Computed values

[DFT (LDA)] TiInN2 (P4/mmm) (remark: doubtful: the cell and its end members may not have kept one structure): mixing energy relative to TiN and InN in the Fm3̄m structure = 332.4 meV atom⁻¹